Simulation summary

Ba8ZnGa2 (C2/m), (110) surface, 11.0 Å film; hybrid DFT (HSE06) (remark: doubtful: it includes the strain energy of another functional's geometry); specific surface energy 0.40 J/m^2
Fe2Rh3Cu (P-3m1), (10-10) surface, 3.6 Å film; DFT (r2SCAN); specific surface energy 2.36 J/m^2
Sn3Sb2Se6 (P-31m), (10-11) face, 9.3 Å thin film; DFT (PBEsol); specific surface energy 0.24 J/m^2
Mn3Ge (P63/mmc), (0001) face, 8.2 Å thin film; MACE-MPA-0 (machine-learned potential); specific surface energy 1.62 J/m^2
TiAu2Al (Fm-3m), (110) surface, 11.3 Å film; EAM (force field); specific surface energy 1.00 J/m^2
ZnAu (P213), (001) face, 7.5 Å thin film; vdW-DF3-opt1 (remark: doubtful: it includes the strain energy of another functional's geometry); specific surface energy 0.98 J/m^2
Ba6Au2Al (Fmmm), (100) surface, 5.7 Å film; hybrid DFT (HSE06) (remark: doubtful: it includes the strain energy of another functional's geometry); specific surface energy 0.35 J/m^2
OsCs2O2F4 (C2/m), (010) face, 12.6 Å thin film; hybrid DFT (HSE06); specific surface energy 0.26 J/m^2